Calculated properties

Crystal & Space group & System & Theory & Result \\
\hline
TaSbO5 & I4mm & at 4 GPa & r²SCAN & (V − V_0)/V_0 -2.949 % \\
Ag2InScO4 & P-3m1, No. 164 & (0001) biaxial strain, ε = +1% & HSEsol & computed energy gap 2.14 eV \\